body-centered cubic Au | r²SCAN-L | density of states within about 0.4 eV of the Fermi level 0.283 states/eV per atom
tetragonal SrMgAl3 (space group I-4m2, #119), neutral Al_i defect, periodic cell with 45 atoms | BLYP | density of states within about 0.4 eV of the Fermi level 0.329 states/eV per atom
monoclinic GaAl5As3Sb3 (space group Pm, #6), neutral Al_Sb defect (site 2 of 3), 48-atom host supercell, chemical potentials taken from the elemental phases | HSE06 hybrid DFT | formation energy 2.83 eV
Au7Ag2 (space group P-31m) | DFT (PBEsol) | bulk modulus 163 GPa
hexagonal TaNbInC (space group P-6m2, #187), W_Ta defect, sublattice concentration 1/8 | HSE06 hybrid DFT | density of states within about 0.4 eV of the Fermi level 0.336 states/eV per atom
monoclinic Zr2Ta2WC5 (space group C2/m, #12), neutral V_C defect (next to 2 Ta and 4 Zr), 30-atom host supercell, chemical potentials taken from the elemental phases | HSE06 hybrid DFT (remark: doubtful: it includes the strain energy of another functional's geometry) | formation energy 0.47 eV
orthorhombic Co2WSiGe (space group Cmcm, #63) | DFT-LDA | formation energy -0.03 eV/atom
hexagonal RuO3 (space group P6322, #182) | HSE12 | density of states within about 0.2 eV of the Fermi level 0.219 states/eV per atom
YAuO (space group P4/nmm), La substituting for Y, 1 in 8 | HSE06 hybrid DFT | substitution energy 0.37 eV
monoclinic InGa2AlSe6 (space group C2/c, #15) | DFT (PBEsol) (remark: without LO-TO splitting) | highest zone-center phonon frequency 305 cm-1
MgLaSn (space group P31m), neutral Sn vacancy (next to 3 La and 6 Mg), 27-atom cell | optB88-vdW | density of states within about 0.4 eV of the Fermi level 0.741 states/eV per atom
monoclinic Ni2BiSbP2 (space group P21, #4) | r2SCAN meta-GGA | density of states within about 0.4 eV of the Fermi level 0.366 states/eV per atom
(001)-oriented monoclinic VSiO3 surface (space group C2/c, #15), film 7.4 angstroms in thickness | HSE03 (remark: not the ground state; doubtful: the gap is so narrow that the bands may be crossed or inverted) | calculated band gap 0.14 eV
tetragonal Ti2SiAs3 (space group P-4m2, #115), neutral As_Si defect, periodic cell with 48 atoms | HSE12s | density of states within about 0.4 eV of the Fermi level 0.274 states/eV per atom
trigonal CaPtSn (space group P31m, #157) | GAM | density of states within about 0.4 eV of the Fermi level 0.483 states/eV per atom
tetragonal Mg4CeNdSi4 (space group I4/mmm, #139) | HSE06 hybrid DFT | calculated band gap 0.00 eV
triclinic Sc5Fe (space group P-1, #2) | HISS | density of states within about 0.4 eV of the Fermi level 0.671 states/eV per atom
monoclinic Zn4SeTe3 (space group Cm, #8) | DFT-LDA | mean electron effective mass 0.11 m_e
ScInSnF6 (space group P3), sheet, 2 layers | v2-sregTM (remark: doubtful) | ionization energy 7.37 eV
AgIn2Ga9 (space group P4/mmm), neutral Ga vacancy (site 2 of 4), 24-atom cell | r2SCAN meta-GGA | density of states within about 0.4 eV of the Fermi level 0.377 states/eV per atom
BaAu2AgGa (space group I-4m2), (100) surface, 6.7 Å film | r²SCAN+SOC | work function 3.50 eV
(010)-oriented monoclinic YSeO3F surface (space group P21/m, #11), film 14.0 angstroms in thickness | HSE06 hybrid DFT | surface energy 0.42 J/m2
Zr2RuOsFe2Sn2 (space group P-42m) | HSE06 hybrid DFT | volume 15.8 Å³/atom
Rb2TeSe2 (space group Cmc21) | DFT (PBEsol) | elastic Debye temperature 165.5 K